First-principles data

| Crystal | Symmetry | Case | Theory | Remark | Result |
|---|---|---|---|---|---|
| orthorhombic antimony selenide | - | Se-site Ge, 4c site, 3-fold coordinated by antimony, average site–Sb distance 2.87 Å | HSE06 hybrid DFT | a further charge may be stable | most positive stable charge 4 e; minimum stable charge q_min -2 e |
| Ge(110):H (1 H per top Ge) | - | etch step (*Ge)(*GeH)2Ge(OCH3) + HF(g) → (*Ge)(*GeH)GeF(OCH3) + *GeH2 (HF breaking the Ge-Ge chain bond), in-plane cell area of 1.36 nm² | r²SCAN+rVV10 | - | ΔZPE‡ (relative to the adsorbed state) -0.17 eV; zero-point vibrational energy (ZPVE) contribution to the transition state energy relative to isolated reactants -0.09 eV; zero-point contribution to the adsorption energy of the reactant 0.08 eV; ZPE correction to the reaction energy (separated reactants → product) 0.02 eV |
| RhAl (rhodium aluminide) | Pm-3m | vacancy-mediated migration of Co, occupying the Al lattice site, associated with a missing Al atom | PBEsol on r²SCAN geometries | not checked against measurements | Eb(solute–vacancy), with Eb > 0 for attraction -0.14 eV |
| SiHOCH3* → SiOCH3* + H* step on ZrSi2(021) with Si termination and axes c < a < b | - | - | r²SCAN+rVV10//rev-vdW-DF2 | not checked against measurements | energy change of the surface reaction, each species adsorbed on its own -0.69 eV |
| monoclinic zirconia | - | Zr-site Mn, charge -1, spin 2, about C1 symmetry, nucleus: O with 1 Mn at 1.89 Å and 2 Zr at 2.06 to 2.15 Å, 1.89 Å from the atom with the most spin | HSE06 hybrid DFT | - | principal component of A(¹⁷O) with the smallest absolute value -0.46 MHz; ¹⁷O HFC principal value Aii (second largest in magnitude) -1.21 MHz; largest-magnitude principal value of the ¹⁷O hyperfine tensor 5.82 MHz; core-polarization contribution to the ¹⁷O isotropic hyperfine coupling constant -0.34 MHz |
| β-Si3N4(0001) with 6.0 NH2 and 6.0 NH per nm² | - | band of the twist of NH2 bonded to Hf and Si (mixed with the rock of NH2 bonded to Hf and Si; Si-N stretch of NH2 bonded to Si; the 2nd highest in wavenumber of 3 such; one mode per cell) at the reacting site after the step N-H* + HfBr4 → N-HfBr3* + HBr, 1.5 nm² cell | DFT (PBEsol) | not checked against measurements; the product may have lower forms; rough, from few k-points | IIR per cell (in-plane, x + y) 130 km/mol |
| amorphous solid Ni54Al36O10 | - | melt-quenched, static structure | LDA + Kubo-Greenwood on PBEsol geometries | the same calculation in r2SCAN missed its lab check on glasses; its elements have begun to separate, so it may depend on the cell's size; a learned potential made the glass | residual resistivity ρ0 119 μΩ·cm |
| In-Ga-O in the amorphous phase (In:Ga at. ratio 2:1) | - | O atom (of a hydroxyl; neighbours In at 2.11 Å (which has 6 O), In at 2.14 Å (6 O), In at 2.35 Å (6 O); H at 0.975 Å; 0.97 Å from the defect) at interstitial H (charge -1; as a hydroxyl; nearest metals In at 2.4 Å, In at 2.5 Å, In at 2.5 Å, In at 2.6 Å and Ga at 3.0 Å) | LAK ΔSCF on r²SCAN geometries | a learned potential made the glass; metals trap two of the electrons, and in HSE06 such forms are almost never as stable as charge +1; includes a lasting rearrangement of the glass; without the cell's charged background, about 0.2 eV higher per unit of positive charge | EB(O 1s) − ⟨EB(O 1s, defect-free film)⟩ 1.47 eV |
| atomic N on the Rh(100) surface | - | the most weakly bound atom of an adsorbed layer of 10.4 N atoms/nm² (6 per cell), with the others left on the surface, most stable site | rev-vdW-DF2 | metastable, as a structure with two adatoms bonded lies lower | maximum displacement of a substrate atom due to all N atoms in the supercell 0.88 Å; N-induced host strain energy (supercell total for all N atoms) 3.96 eV |
| bare Co(0001) | - | C atom (bonded to 3 H and Ga; one of 2 alike) of intact adsorbed GaMe3, coverage 1.19 per nm² | RPBE ΔSCF on r²SCAN+rVV10 geometries | its lab check passed, but had no case like this; at best metastable, as a reacted form is lower | EB(C 1s) (EF = 0, calibrated to one experimental line) 282.95 eV |
| In-Ga-O in the amorphous phase (In:Ga at. ratio 1:2) | - | O atom (bonded to 1 In and 2 Ga at 1.91 to 2.10 Å), pristine, quenched model 3 | r2SCAN meta-GGA | such values missed their lab check; a learned potential made the glass | ¹⁷O quadrupole coupling constant (C_Q) 3.38 MHz; quadrupolar asymmetry 0.22 |
| α-cristobalite SiO2(101) at a hydroxyl coverage of 4.9 nm⁻² (one OH per silanol Si) | - | reaction Y-O-H* + TiCl4 → Y-O-TiCl3* + HCl (next cycle's ligand exchange; following O-H* + YCp3 → O-Y(C5H5)2* + CpH and then O-Y(C5H5)2* + H2O → O-Y(C5H5)(OH)* + CpH and then O-Y(C5H5)(OH)* + H2O → O-Y(OH)2* + CpH; the grafted Y is bonded to three O and one OH of the surface), simulation cell of area 1.63 nm² | transition-state theory on rev-vdW-DF2//r²SCAN+rVV10 | r2SCAN+rVV10 missed its lab check on barriers; a surface group had already gained or lost an atom, unlike in the equation; the products lie above the transition state; the starting fragment isn't quite the equation's | log10 of the rate constant (s⁻¹) for reaction from the adsorbed state at 100 °C 4.5; log10 of the rate constant (s⁻¹) for reaction from the adsorbed state at 200 °C 6.2; log10 of the rate constant (s⁻¹) for reaction from the adsorbed state at 300 °C 7.4; log10 of the rate constant (s⁻¹) for reaction from the adsorbed state at 400 °C 8.2 |
| V_Ga near the Al2SiO5/(0001)-oriented GaN interface | - | GaN side of interface 2, the N-face (000-1) of GaN facing Al2SiO5, 4.1 Å in, 4 N neighbours | r2SCAN meta-GGA | one site in one model; a metastable level in HSE06; the defect moves or rebonds away from this site; not converged with the cell's size; the same calculation in HSE06 missed its lab check | (+3/+1) charge transition level above the VBM of GaN 0.32 eV; (+2/+1) charge transition level above the VBM of GaN 0.21 eV |
| ZrSiO4 | I41/amd | F on O's site next to N on O's site, charge +1, spin 1/2, about Cs symmetry, nucleus: Si with 3 O at 1.62 to 1.63 Å and 1 N at 1.74 Å, 1.74 Å from the atom with the most spin | DD-PBE0 on HSE06 geometries | - | net unpaired spin inside the atomic Voronoi polyhedron 0.014 electrons |
| aqueous-phase reaction between H2O and Zr(OH)3(OSiF3) forming SiF3(OH) and Zr(OH)4 | - | non-ionized species at 1 mol·L⁻¹ in pure water, solvent not modeled explicitly | PBE0-D3(BJ)/SMD//B3LYP-D4 | checked against only a few measurements | ΔG at 25 °C 25.8 kJ/mol |
| anatase TiO2 with 1 Be for Ti and 2 Sb for Ti in 16 formula units | - | lowest arrangement found, stress-free, space group P1, the ideal anatase cell's axes a ≤ b | PBEsol on r²SCAN+rVV10 geometries | not checked against measurements | a-axis Born effective charge averaged over the Sb atoms 5.86 e; mean Sb BEC along b 5.95 e; average Born effective charge of Sb along the c axis 4.95 e; a-axis Born effective charge averaged over the Ti atoms 6.04 e; mean Ti BEC along b 5.98 e; average Born effective charge of Ti along the c axis 5.47 e |
| Si (silicon) | Fd-3m | C_i at the core of the vacancy-type Frank partial dislocation, Burgers vector 1/3⟨111⟩, line along ⟨110⟩, fault plane (111), core structure: 5/7 ring, with every atom fourfold, one defect per 15.4 Å of line | HSE06 on r²SCAN geometries | the same calculation in r2SCAN missed its lab check | segregation energy to the dislocation for charge state 0, sign chosen so that positive means attraction 2.72 eV |
| near-interfacial V_O defect containing 2 added H atoms, a-La2O3 on a-SiO2 | - | within non-crystalline La2O3, 0.5 Å from interface no. 1 | HSE06 hybrid DFT | one site in one model; the passivant doesn't stay bonded at the defect; this method missed its lab check | 29Si isotropic hyperfine interaction at the main spin-bearing atom, charge state +3 -691.1 MHz |
| intermediate of the gas-phase ligand exchange PtH(CH3)(cod) + SiH4 → PtH2(cod) + SiH3CH3 | - | singlet, whose only reacting bonds are the old Pt-C and the new Pt-H; cod: 1,5-cyclooctadiene | ωB97M-V//ωB97X-D3(BJ) | not checked against measurements | relative enthalpy at 298 K (vs. separated reactants) -19.6 kJ/mol |
| fluorine-terminated m-HfO2(-111) with a F surface density of 18.3 nm⁻² | - | ligand transfer F* + B(OCH3)3 → OCH3* + BF(OCH3)2, which hands OCH3 to a top Hf atom (originally bonded to 5 F and 3 O), cell area 1.31 nm² | RPBE//r²SCAN+rVV10 | r2SCAN+rVV10 missed its lab check on barriers; a higher saddle may lie on the way; other bonds change too; the barrier may be largely the molecule's release from another site; the product has a lower form; the starting site has a lower form; the surface is metastable, as it has a lower form | highest overall barrier between any state and a later state, with the desorption step counted 1.44 eV |
| hydroxylated β-Ga2O3(010), with 5.8 terminal OH and 5.8 bridging OH per nm² | - | reaction O-GaMe2* + O → O-GaOMe* + Me (ligand's substitution by a radical; following O-H* + GaMe3 → O-GaMe2* + CH4; the grafted Ga is bonded to one O and one OH of the surface), 1.37 nm² cell | transition-state theory on HSE06-D3(BJ)//r²SCAN+rVV10 | not checked against measurements; a lower path may exist | log10 of the number of barrier crossings per second per free site from the gas at 1 Torr, 100 °C 2.6; log10 of the number of barrier crossings per second per free site from the gas at 1 Torr, 200 °C 3.0; log10 of the number of barrier crossings per second per free site from the gas at 1 Torr, 300 °C 3.2; log10 of the number of barrier crossings per second per free site from the gas at 1 Torr, 400 °C 3.4; log10 of the rate constant in s⁻¹ from the adsorbed state at 100 °C 7.2; log10 of the rate constant in s⁻¹ from the adsorbed state at 200 °C 8.4 |
| HfZrO4 (HZO) | Pc | Y–La defect pair (Y_Hf–La_Hf), polar orthorhombic phase, Hf and Zr in alternate (001) planes, charge -1, spin 1/2, about C1 symmetry, nucleus: Hf with 7 O at 2.05 to 2.19 Å, 3.12 Å from the atom with the most spin | HSE06 hybrid DFT | this charge is never the stable one; the isotropic part lacks core polarization | hafnium-177 hyperfine interaction tensor eigenvalue closest to zero -7.38 MHz; principal component of A(¹⁷⁷Hf) with the second-largest magnitude -7.62 MHz; principal component of A(¹⁷⁷Hf) with the largest absolute value -8.30 MHz |
| corundum (alumina) | - | O–Y defect pair (O_i–Y_Al), charge 0, atom: O with 1 O at 1.43 Å, 1 Al at 1.72 Å and 1 Y at 2.36 Å, part of the defect | r²SCAN ΔSCF | such values missed their lab check | O 1s BE shift vs. pristine crystal 1.18 eV; initial-state term of ΔEB(O 1s) (defective minus perfect crystal) 1.25 eV; final-state contribution to the O 1s core-level shift relative to the perfect crystal -0.07 eV |
| reactant complex of the gas-phase ligand exchange Rh(EtCp)(cod) + AlCl3 → Rh(cod)Cl + Al(EtCp)Cl2 | - | singlet; cod: 1,5-cyclooctadiene | PW6B95-D3(BJ)//ωB97X-D3(BJ) | not checked against measurements | relative enthalpy at 298 K (vs. separated reactants) -91.6 kJ/mol |
| Co interstitial defect in hydrogenated amorphous silicon nitride with excess Si (SiN:H, 13 at.% H) | - | q = +1, midgap Fermi level, mean over the most stable site in each supercell | PBEsol on r²SCAN geometries | not checked against measurements; the glass is a bond-switching model; the glass settled further in some cells; this method may prefer other sites | incorporation energy with respect to bulk Co 1.43 eV; insertion energy relative to an isolated Co atom -4.39 eV |
| a-In–Ga–Zn–O with cation ratio In:Ga:Zn = 2:3:1 | - | Ga atom (bonded to 4 O at 1.82 to 1.97 Å), pristine, quenched model 6 | HSE06 on r²SCAN geometries | such values missed their lab check; a learned potential made the glass | C_Q(⁷¹Ga) 27.7 MHz |
| amorphous In-Ga-Zn oxide (In:Ga:Zn = 2:1:3) | - | O atom (of a hydroxyl; neighbours Zn at 2.01 Å (which has 4 O), Ga at 2.19 Å (5 O), In at 2.21 Å (6 O); H at 0.980 Å; 0.98 Å from the defect) at interstitial H (charge +1; as a hydroxyl; nearest metals Zn at 2.3 Å, In at 2.3 Å, Zn at 2.4 Å, Ga at 2.7 Å and Zn at 3.0 Å), 1 eV broadening, energy scale calibrated to ZnO's measured peak | r²SCAN with half a core hole | not checked against measurements; a learned potential made the glass | O K-edge XAS peak cross-section (1st of 2 peaks) 0.95 Mb; peak absorption cross section at the oxygen K edge (2nd peak out of 2) 1.15 Mb |
| N on O's site near the interface of amorphous SiO2 on amorphous InGaZnO4 | - | 0.8 Å into the amorphous InGaZnO4 from interface 1, at a site bonded to 1 Ga + 1 In + 1 Si | HISS | one site in one model; a metastable level in HSE06; the glass itself may hold the carrier; includes a wider rearrangement of the stack; not converged with the cell's size; an unsure charge correction; the same calculation in HSE06 missed its lab check | (+5/+4) charge transition level above the VBM of amorphous InGaZnO4 3.34 eV; (+5/0) charge transition level above the VBM of amorphous InGaZnO4 2.66 eV |
| Ga-Zn-O in the amorphous phase (Ga:Zn at. ratio 1:5) | - | O atom (bonded to 4 Zn; 3.72 Å from the defect) at an O vacancy (charge +2; the missing O was bonded to 1 Ga and 3 Zn; nearest metals Zn at 2.2 Å, Zn at 2.4 Å, Zn at 2.8 Å, Ga at 2.9 Å and Ga at 3.1 Å) | r2SCAN meta-GGA | such values missed their lab check; a learned potential made the glass; includes a lasting rearrangement of the glass | ¹⁷O quadrupole coupling constant (C_Q) 1.38 MHz; quadrupolar asymmetry 0.66 |
| In3AlAs4 | P-43m | Pt interstitial, ordered alloy | DD-RSH-CAM | a lower state may be missing; this method missed its lab check on levels | ZPL energy for electron capture by the +1 charge state 0.86 eV; relaxation energy for electron capture in charge state +1 0.29 eV; mean phonon energy ħω for electron capture at q = +1 18 meV; lower bound on the electron–phonon coupling strength (Huang–Rhys S) for electron capture at defect charge +1 16.4; classical barrier for electron capture by multiphonon emission at a center of charge +1 0.28 eV; photoluminescence peak energy for radiative recombination of a conduction-band electron with the defect in charge state +1 0.57 eV |
| Y- and Ta-codoped o-Hf0.5Zr0.5O2 (Pca2₁), Y at 6.25% and Ta at 6.25% of the cation sublattice | - | uniform cation-plane-crossing switching path through Pbcm (oxygen crosses), (001) film, ε_biax = +2%, one quasirandom Hf14Zr14Y2Ta2O64 cell | r²SCAN+rVV10 | this method missed its lab check; real films switch at far lower fields | intrinsic coercive field from the maximum slope of the switching path, forward 15.2 MV/cm; Ec,int from the path's maximum slope, backward direction 15.2 MV/cm |
| cubic Y2O3 | Ia-3 | Ca migration by the vacancy mechanism, path: the lowest for long-range travel, on Y's site, paired with a vacancy of Y, charge -4 | HSE06 hybrid DFT | the pair may not be bound; a rival form or path lies close; not checked against measurements | migration volume (positive if pressure raises the barrier) -0.9 Å³; strain derivative of the migration barrier for biaxial strain in the (001) plane (tensile positive), minimum over orientations -52 meV/%; highest slope of migration energy vs. tensile biaxial strain in the (001) plane among hop orientations 103 meV/%; minimum strain derivative of the migration barrier over orientations, uniaxial stress along [110] (tensile strain positive) -55 meV/%; maximum strain derivative of the migration barrier over orientations, uniaxial stress along [110] (tensile strain positive) 99 meV/% |